DFT results

According to ωB97M-V//ωB97X-D3(BJ), gaseous ZrMeF2 (name: difluoro(methyl)zirconium) has a Zr 4d weight in the excess-electron MO of the relaxed anion of 51 %, a Zr 5s weight in the excess-electron MO of the relaxed anion of 44 %, an added-electron orbital character not attributable to occupied free-atom shells (geometry-optimized anion) of 4 % and an RMS radius of the excess-electron orbital in the relaxed anion of 2.2 Å. According to ωB97M-V//ωB97X-D3(BJ), gaseous ZrCl2(NH2)2 (name: diamidodichlorozirconium) has a Zr 4d weight in the excess-electron MO of the relaxed anion of 74 %, a Zr 5s weight in the excess-electron MO of the relaxed anion of 9 %, a H 1s weight in the excess-electron MO of the relaxed anion of 5 %, a Cl 3p weight in the excess-electron MO of the relaxed anion of 5 %, an added-electron orbital character not attributable to occupied free-atom shells (geometry-optimized anion) of 7 % and an RMS radius of the excess-electron orbital in the relaxed anion of 1.7 Å.